## O(2×1)/Mo(110) with threefold-hollow adsorption at θ_O = 0.5, C atom (bonded to 3 H and C; one of 4 alike) of intact adsorbed Si(OEt)4, coverage 0.89 per nm²
r2SCAN on r2SCAN+rVV10 geometries results
remark: at best metastable, as a reacted form is lower; the hole is probably overscreened in this small cell
QTAIM charge of C in the presence of the core hole, including the hole's charge: -1.13 e
gain in QTAIM electron population of the adsorbate due to the core hole (exaggerates the charge transfer): 0.24

## 4H-SiC, nearest-neighbor $\mathrm{Sc_{Si}}$–$\mathrm{v_{C}}$ pair, 4H polytype, charge -1, on the C site with 4 Si at 1.88 to 1.90 Å and the Si site with 4 C at 1.88 to 1.89 Å, atom: C with 3 Si at 1.82 to 1.84 Å and 1 Sc at 2.15 Å, 2.1 Å from the defect
r2SCAN results
remark: the ground state's spin is unsure; the vacancy's electrons may be shared out unevenly
net Bader charge on C in the ground state: -2.62 e
Bader charge difference Δq of C (defective minus pristine crystal): 0.11 e